{"formula": "Li2CaMg2Tl5 intermetallic", "sg": "P4/mmm", "case": "wavelength: 300, thickness: 10", "xc": "GGA-PBEsol", "CIELAB yellow-blue coordinate b*": 14, "chroma C*": 15, "planar-surface α_s [%]": 15, "visible light transmittance of a film 10 nm thick [%]": 43, "hyperbolic bandwidth [eV]": 0.00, "reflectivity difference ΔR between polarisations at λ = 300 nm [points]": 7}
{"formula": "Ag3BH4K2", "sg": "P3m1", "case": "wavelength: 633, thickness: 10", "xc": "r²SCAN", "CIELAB yellow-blue coordinate b*": 5, "chroma C*": 6, "planar-surface α_s [%]": 37, "visible light transmittance of a film 10 nm thick [%]": 92, "hyperbolic bandwidth [eV]": 2.36, "reflectivity difference ΔR between polarisations at λ = 633 nm [points]": 75}
{"formula": "ZrRuSi (zirconium ruthenium silicide)", "sg": "P-62m", "case": "wavelength: 633, thickness: 10", "xc": "r²SCAN", "CIELAB yellow-blue coordinate b*": 1, "chroma C*": 1, "planar-surface α_s [%]": 45, "visible light transmittance of a film 10 nm thick [%]": 17, "hyperbolic bandwidth [eV]": 0.64, "reflectivity difference ΔR between polarisations at λ = 633 nm [points]": 6}
{"formula": "BaPt2", "sg": "Fd-3m", "case": "wavelength: 633, thickness: 10", "xc": "GGA-PBEsol", "CIELAB yellow-blue coordinate b*": 23, "chroma C*": 24, "planar-surface α_s [%]": 46, "visible light transmittance of a film 10 nm thick [%]": 21, "hyperbolic bandwidth [eV]": 0.00, "reflectivity difference ΔR between polarisations at λ = 633 nm [points]": 0}
{"formula": "CaCu3Ga2 intermetallic", "sg": "Cmmm", "case": "wavelength: 555, thickness: 10", "xc": "GGA-PBEsol", "CIELAB yellow-blue coordinate b*": 10, "chroma C*": 10, "planar-surface α_s [%]": 30, "visible light transmittance of a film 10 nm thick [%]": 35, "hyperbolic bandwidth [eV]": 0.00, "reflectivity difference ΔR between polarisations at λ = 555 nm [points]": 3}
{"formula": "dicalcium plumbide", "sg": "P6_3/mmc", "case": "wavelength: 300, thickness: 10", "xc": "r²SCAN", "CIELAB yellow-blue coordinate b*": 6, "chroma C*": 8, "planar-surface α_s [%]": 50, "visible light transmittance of a film 10 nm thick [%]": 14, "hyperbolic bandwidth [eV]": 0.00, "reflectivity difference ΔR between polarisations at λ = 300 nm [points]": 6}
{"formula": "Ca2Pt2Si (calcium platinum silicide)", "sg": "C2/c", "case": "wavelength: 633, thickness: 10", "xc": "GGA-PBEsol", "CIELAB yellow-blue coordinate b*": 3, "chroma C*": 4, "planar-surface α_s [%]": 47, "visible light transmittance of a film 10 nm thick [%]": 34, "hyperbolic bandwidth [eV]": 0.00, "reflectivity difference ΔR between polarisations at λ = 633 nm [points]": 29}
{"formula": "Sr2ThS3 (strontium thorium sulfide)", "sg": "P-3m1", "case": "wavelength: 633, thickness: 200", "xc": "GGA-PBEsol", "CIELAB yellow-blue coordinate b*": -7, "chroma C*": 13, "planar-surface α_s [%]": 60, "visible light transmittance of a film 200 nm thick [%]": 6, "hyperbolic bandwidth [eV]": 0.40, "reflectivity difference ΔR between polarisations at λ = 633 nm [points]": 21}
{"formula": "LiInI (lithium indium iodide)", "sg": "P-1", "case": "wavelength: 633, thickness: 10", "xc": "r²SCAN", "CIELAB yellow-blue coordinate b*": 1, "chroma C*": 7, "planar-surface α_s [%]": 40, "visible light transmittance of a film 10 nm thick [%]": 68, "hyperbolic bandwidth [eV]": 1.72, "reflectivity difference ΔR between polarisations at λ = 633 nm [points]": 38}
{"formula": "Ba5Nb2Pd4 intermetallic", "sg": "P4/mmm", "case": "wavelength: 633, thickness: 10", "xc": "GGA-PBEsol", "CIELAB yellow-blue coordinate b*": 6, "chroma C*": 6, "planar-surface α_s [%]": 40, "visible light transmittance of a film 10 nm thick [%]": 36, "hyperbolic bandwidth [eV]": 0.00, "reflectivity difference ΔR between polarisations at λ = 633 nm [points]": 6}
{"formula": "LiWO3", "sg": "R3c", "case": "wavelength: 633, thickness: 200", "xc": "GGA-PBEsol", "CIELAB yellow-blue coordinate b*": 49, "chroma C*": 57, "planar-surface α_s [%]": 44, "visible light transmittance of a film 200 nm thick [%]": 15, "hyperbolic bandwidth [eV]": 0.07, "reflectivity difference ΔR between polarisations at λ = 633 nm [points]": 34}
{"formula": "Zr6RuTe2 (zirconium ruthenium telluride)", "sg": "P-62m", "case": "wavelength: 633, thickness: 10", "xc": "r²SCAN", "CIELAB yellow-blue coordinate b*": 3, "chroma C*": 3, "planar-surface α_s [%]": 42, "visible light transmittance of a film 10 nm thick [%]": 21, "hyperbolic bandwidth [eV]": 0.00, "reflectivity difference ΔR between polarisations at λ = 633 nm [points]": 2}
{"formula": "L12 Pt3Pb", "sg": "Pm-3m", "case": "wavelength: 633, thickness: 10", "xc": "r²SCAN", "CIELAB yellow-blue coordinate b*": 2, "chroma C*": 7, "planar-surface α_s [%]": 42, "visible light transmittance of a film 10 nm thick [%]": 7, "hyperbolic bandwidth [eV]": 0.00, "reflectivity difference ΔR between polarisations at λ = 633 nm [points]": 0}
{"formula": "Mg4Pt4Ag2Ge5 (magnesium platinum silver germanide)", "sg": "I-4", "case": "wavelength: 633, thickness: 10", "xc": "GGA-PBEsol", "CIELAB yellow-blue coordinate b*": 34, "chroma C*": 34, "planar-surface α_s [%]": 30, "visible light transmittance of a film 10 nm thick [%]": 51, "hyperbolic bandwidth [eV]": 0.00, "reflectivity difference ΔR between polarisations at λ = 633 nm [points]": 1}
{"formula": "CaMg7B2 (calcium magnesium boride)", "sg": "P3m1", "case": "wavelength: 633, thickness: 10", "xc": "GGA-PBEsol", "CIELAB yellow-blue coordinate b*": 1, "chroma C*": 2, "planar-surface α_s [%]": 13, "visible light transmittance of a film 10 nm thick [%]": 33, "hyperbolic bandwidth [eV]": 0.00, "reflectivity difference ΔR between polarisations at λ = 633 nm [points]": 4}
{"formula": "KTiO2 (potassium titanium oxide)", "sg": "R-3m", "case": "wavelength: 633, thickness: 10", "xc": "GGA-PBEsol", "CIELAB yellow-blue coordinate b*": -5, "chroma C*": 27, "planar-surface α_s [%]": 62, "visible light transmittance of a film 10 nm thick [%]": 92, "hyperbolic bandwidth [eV]": 1.48, "reflectivity difference ΔR between polarisations at λ = 633 nm [points]": 24}
{"formula": "BaPt2Al2 intermetallic", "sg": "P4/nmm", "case": "wavelength: 633, thickness: 10", "xc": "GGA-PBEsol", "CIELAB yellow-blue coordinate b*": 14, "chroma C*": 15, "planar-surface α_s [%]": 35, "visible light transmittance of a film 10 nm thick [%]": 36, "hyperbolic bandwidth [eV]": 0.00, "reflectivity difference ΔR between polarisations at λ = 633 nm [points]": 10}
{"formula": "ScIr2Al", "sg": "Fm-3m", "case": "wavelength: 633, thickness: 10", "xc": "GGA-PBEsol", "CIELAB yellow-blue coordinate b*": 27, "chroma C*": 27, "planar-surface α_s [%]": 43, "visible light transmittance of a film 10 nm thick [%]": 30, "hyperbolic bandwidth [eV]": 0.00, "reflectivity difference ΔR between polarisations at λ = 633 nm [points]": 0}
{"formula": "PdCuZn2 intermetallic", "sg": "Fm-3m", "case": "wavelength: 633, thickness: 10", "xc": "GGA-PBEsol", "CIELAB yellow-blue coordinate b*": 31, "chroma C*": 31, "planar-surface α_s [%]": 18, "visible light transmittance of a film 10 nm thick [%]": 63, "hyperbolic bandwidth [eV]": 0.00, "reflectivity difference ΔR between polarisations at λ = 633 nm [points]": 0}
{"formula": "NiSiTe", "sg": "F-43m", "case": "wavelength: 633, thickness: 10", "xc": "GGA-PBEsol", "CIELAB yellow-blue coordinate b*": 11, "chroma C*": 11, "planar-surface α_s [%]": 35, "visible light transmittance of a film 10 nm thick [%]": 16, "hyperbolic bandwidth [eV]": 0.00, "reflectivity difference ΔR between polarisations at λ = 633 nm [points]": 0}
{"formula": "half-Heusler MgPdSb", "case": "wavelength: 633, thickness: 10", "xc": "GGA-PBEsol", "CIELAB yellow-blue coordinate b*": -28, "chroma C*": 29, "planar-surface α_s [%]": 39, "luminous transmittance T_lum at a film thickness of 10 nm [%]": 72, "hyperbolic bandwidth [eV]": 0.00}
{"formula": "Li5Pd2Ga intermetallic", "sg": "P-4m2", "case": "wavelength: 633, thickness: 10", "xc": "GGA-PBEsol", "CIELAB yellow-blue coordinate b*": 10, "chroma C*": 10, "planar-surface α_s [%]": 26, "visible light transmittance of a film 10 nm thick [%]": 43, "hyperbolic bandwidth [eV]": 0.00, "reflectivity difference ΔR between polarisations at λ = 633 nm [points]": 1}
{"formula": "KCu4P2 (potassium copper phosphide)", "sg": "R-3m", "case": "wavelength: 633, thickness: 10", "xc": "GGA-PBE", "CIELAB yellow-blue coordinate b*": -2, "chroma C*": 5, "planar-surface α_s [%]": 55, "luminous transmittance T_lum at a film thickness of 10 nm [%]": 32, "hyperbolic bandwidth [eV]": 0.97}
{"formula": "BaSrNb2O6 (barium strontium niobium oxide)", "sg": "P4/mmm", "xc": "r²SCAN", "CIELAB yellow-blue coordinate b*": 56, "smallest eigenvalue of the plasma frequency tensor [eV]": 4.72, "reflectivity difference ΔR between polarisations at λ = 633 nm [points]": 1, "mean absorption cross section per unit volume of a small sphere in water at wavelengths from 700 to 1350 nm [μm² per μm³]": 52.8}